Compound & Case & Method & Remark & Result \\
\hline
CHNH(ads) → CH(ads) + NH(ads) on NiAl(100) with Al termination & - & RPBE//rev-vdW-DF2 & - & transition-state energy relative to the adsorbed reactant 1.12 eV \\
the reaction HCOOH* → HCO* + OH* on Ir(211) precovered with 1.6 (Cp) per nm² & 1.82 nm² cell & optB88-vdW//rev-vdW-DF2 & the same calculation in rev-vdW-DF2 missed its lab check on clean surfaces' barriers & transition-state energy relative to the adsorbed reactant 0.42 eV; E$_{TS}$ − E(separately adsorbed products) 1.21 eV \\
BH$_3$* dissociation to BH$_2$* + H* on N(CH$_3$)$_2$/Mo(110) with 2.7 N(CH$_3$)$_2$ species/nm² & 1.12 nm² cell & r²SCAN+rVV10//rev-vdW-DF2 & the same calculation in rev-vdW-DF2 missed its lab check on clean surfaces' barriers & transition-state energy relative to the adsorbed reactant 0.28 eV; E$_{TS}$ − E(separately adsorbed products) 0.63 eV; transition-state energy relative to that on the clean surface, both referenced to the gas phase -0.16 eV \\
reaction Ru(EtCp)2* → Ru(cyclo[C(CHCH3)CHCHCHCH])(EtCp)* + H* on Al-terminated RuAl(100) precovered with 22.3 Ru per nm² & 1.61 nm² cell & optB88-vdW//rev-vdW-DF2 & the same calculation in rev-vdW-DF2 missed its lab check on clean surfaces' barriers; an adsorbate's ring lies on the surface, and has nearly left its metal; it may split as it lands; the search may have missed a lower arrangement of the layer & transition-state energy relative to the adsorbed reactant 0.12 eV \\
splitting of CH$_3$OH* into co-products CH$_3$* and OH* on the (100) face of rhodium & - & rev-vdW-DF2 & this method missed its lab check & transition-state energy relative to the adsorbed reactant 1.38 eV; E$_{TS}$ − E(gas-phase reactant) 0.71 eV \\
the reaction Si2H6* → SiH3SiH2* + H* on Ru(10-15) precovered with 5.9 Si per nm² & 1.35 nm² cell & r²SCAN+rVV10//rev-vdW-DF2 & the same calculation in rev-vdW-DF2 missed its lab check on clean surfaces' barriers; an adsorbate has partly split; an adsorbed state may be short-lived; it may split as it lands & transition-state energy relative to the adsorbed reactant 0.02 eV \\
the reaction Zr(MeCp)2(CH3)* → Zr(MeCp)2* + CH3* on Al-terminated D023-ZrAl3(110) & - & optB88-vdW//rev-vdW-DF2 & the same calculation in rev-vdW-DF2 missed its lab check & transition-state energy relative to the adsorbed reactant 0.62 eV \\